Computed values

We ran r²SCAN+rVV10 on the reaction Al-O + H2 → Al-H + H-O of one molecule with one Al-O bond in a-Al2SiO5 (prior to adsorption, one representative bond of length 1.76 Å between the Al to be attacked (bound to 4 O) and the leaving O (bound to 3 Al, at 114° and 128° to the bond)) (remark: a learned potential made the glass) and found that its Bader effective charge of the Al being attacked is 2.49 e and its Bader charge of the leaving oxygen is -1.66 e. When the reaction Al-O + H2 → Al-H + H-O of one molecule with one Al-O bond in a-HfAl2O5 (at the saddle point for breaking one 1.66 Å bond between the attacked Al (bonded to 4 O) and the leaving O (bonded to 2 Al, bond angle 139°), selected for its low transition state) is calculated with r²SCAN+rVV10 (remark: a learned potential made the glass; other bonds change too; the attacked bond doesn't fully break), the Bader effective charge of the Al being attacked is 2.49 e, the Bader charge of the leaving oxygen is -1.54 e, the q_Bader(attacking H of the molecule) is -0.72 e and the q_Bader(transferred H) is 0.65 e. When the reaction Al-O + HCl → Al-Cl + H-O of one molecule with one Al-O bond in a-Al3O3N (at one 1.95 Å bond picked for a low transition state, with the attacked Al bonded to 4 O and 1 N, and the leaving O to 3 Al at angles of 109° and 138° to the bond, in the product) is calculated with r²SCAN+rVV10 (remark: a learned potential made the glass; other bonds change too; the molecule falls apart with no barrier), the Bader effective charge of the Al being attacked is 2.48 e, the Bader charge of the leaving oxygen is -1.54 e, the AIM charge on the chlorine atom from the reactant molecule is -0.82 e and the q_Bader(transferred H) is 0.64 e.